r2SCAN+rVV10 gives a-Al–La–O (26.4 at.% Al, 13.6 at.% La and 60 at.% O) (remark: a learned potential made the glass; this method failed its lab check; its conductivities tend to be low) a diffuson thermal conductivity (Allen-Feldman) at 300 K of 0.908 W/(m·K) and a thermal diffusivity at 300 K of 0.401 mm²/s. r2SCAN+rVV10 gives a-GeSe (atomic ratio Ge:Se = 13:87) (remark: a learned potential made the glass; this method failed its lab check; its conductivities tend to be low) a diffuson thermal conductivity (Allen-Feldman) at 300 K of 0.126 W/(m·K) and a thermal diffusivity at 300 K of 0.0996 mm²/s.